First-principles data

| crystal | space group | theory | result |
|---|---|---|---|
| NaNbSe2 | #194 | HSE06@PBE | computed smallest direct gap 1.590 eV |
| SrEu2BiSb4 | I4/mcm | PBE+U | a 8.973 Å; lattice constant c 12.93 Å |